First-principles data

Formula, System, Theory, Remark, Result
the reaction cyclo[CH(SiH)CHCHCHCH]* → cyclo[CH(Si)CHCHCHCH]* + H* on Si-terminated Mo3Si(110), -, harmonic transition-state theory on optB88-vdW//rev-vdW-DF2, the same calculation in rev-vdW-DF2 missed its lab check on barriers, log10 of the forward rate constant in s⁻¹ at 200 °C 10.1; log10 of the forward rate constant in s⁻¹ at 300 °C 10.7; log10 of the forward rate constant in s⁻¹ at 400 °C 11.1
Cl transfer from adsorbed Al(acac)Cl to the Al/Rh-terminated RhAl(110) surface to leave adsorbed Al(acac), acac: acetylacetonate, harmonic transition-state theory on RPBE//rev-vdW-DF2, -, log10 of the forward rate constant in s⁻¹ at 200 °C 13.0; log10 of the forward rate constant in s⁻¹ at 300 °C 13.1; log10 of the forward rate constant in s⁻¹ at 400 °C 13.1; log10 of the backward rate constant in site⁻¹ s⁻¹ at 300 °C and unit coverages 5.0